DFT results

- oxygen on Be(0001) at -2.8% strain: r2SCAN (free layers: 2, k points: 12, layers: 4) (remark: may be unconverged) adsorption-induced work-function shift ΔΦ at θ = 1/4 ML 0.26 eV